Computed values

compound & space group & case & theory & result & experimental value \\
\hline
AgGeSb & P63mc & on the lattice of NaGeSb & HSE06 hybrid DFT & calculated energy band gap 0.00 eV & - \\
cubic Na$_2$HgTe & Fm$\bar{3}$m & - & PET-OMat-S (machine-learned potential) & bulk modulus K 21 GPa & - \\
cubic TiIrPdCu & F$\bar{4}$3m & - & r2SCAN+SOC & atomic volume 14.0 Å³/atom & - \\
orthorhombic lanthanum iodide & Cmcm & - & rev-vdW-DF2 & formation enthalpy -1.94 eV per atom & formation enthalpy = -167.4 kcal/mol (298 K) \\